compound, space group, case, theory, remark, result
Ga3As2Sb, P3m1, "neutral Ga vacancy (site 2 of 6), 36-atom cell", PBE, "doubtful: the moment doesn't fit the electron count, so bands are partly filled on this k-mesh", computed highest occupied to lowest unoccupied eigenvalue gap 0.000 eV
ordered W0.5Mo0.5S1.75Te0.25, Cm, "neutral interstitial Mo, 24-atom cell, from the pure elements", r²SCAN+SOC, doubtful: it includes the strain energy of another functional's geometry, E_f 2.34 eV